Computed values

HSE06 predicts that the point defect Cᵢ in zincblende carborundum (3C polytype, charge 0, spin 1, about D2d symmetry, nucleus: Si with 4 C at 1.85 to 1.89 Å, 4.37 Å from the atom with the most spin, mean of 8 alike) has a net spin within the atom's Voronoi cell of 0.010 electrons, a net s-electron spin within the atom's projector augmented-wave sphere of 0.002 electrons, a spin-up minus spin-down p occupation in the atom's PAW sphere of 0.004 electrons and a Nd↑ − Nd↓ in the atom's PAW sphere of 0.001 electrons.
PBEsol on HSE06 geometries gives the Mnᵢ-B_Si complex in diamond cubic elemental silicon (Fd3̄m, cubic) (charge 0, spin 2, about Cs symmetry, nucleus: Si with 4 Si at 2.35 to 2.42 Å and 1 Mn at 2.81 Å, 2.81 Å from the atom with the most spin, mean of 2 alike) a net spin within the atom's Voronoi cell of 0.013 electrons.